At the r2SCAN level, substitutional Ge on the As site (GeAs) in ordered Ga₀.₇₅Al₀.₂₅P₀.₅As₀.₅ (No. 38) (1 in 8) shows a lattice constant a of 3.908 Å, a lattice constant b of 7.883 Å, a lattice constant c of 11.20 Å, a mean distance from the doped site to its 4 nearest neighbours of 2.433 Å and a change in volume per atom of 0.204 %.

According to r2SCAN+D3(BJ), W₃NbS₇Se (No. 156) has a lattice constant a of 3.224 Å and a lattice constant c of 24.72 Å.

At the r2SCAN level, substitutional Nb on the Cr site (NbCr) in Ir₃Cr (No. 221) (1 in 8) shows a lattice constant a of 3.819 Å, a mean distance from the doped site to its 12 nearest neighbours of 2.730 Å and a change in volume per atom of 1.044 %.

According to r2SCAN, Pt substituting for Co (6-fold site) in YCo4Al (P-6m2) (1 in 24) has a lattice constant a of 5.042 Å, a lattice constant c of 3.935 Å, a mean distance from the doped site to its 6 nearest neighbours of 2.512 Å and a change in volume per atom of 1.215 %.

At the HSE06 level, substitutional B on the Al site (BAl) in cubic aluminum antimonide (1 in 27) shows a lattice constant a of 6.136 Å, a mean distance from the doped site to its 4 nearest neighbours of 2.376 Å and a change in volume per atom of -1.629 %.

At the r2SCAN level, Pb substituting for Al in Cu4Al (P213) (25% Pb) shows a lattice constant a of 6.357 Å, a mean distance from the doped site to its 12 nearest neighbours of 2.700 Å and a change in volume per atom of 5.344 %.

According to HSE06, Pb8S7Se (Cmmm) has a lattice constant a of 8.479 Å, a lattice constant b of 23.98 Å and a lattice constant c of 4.238 Å.

According to HSE06, gallium tantalate (No. 109) has a lattice constant a of 6.559 Å and a lattice constant c of 6.046 Å.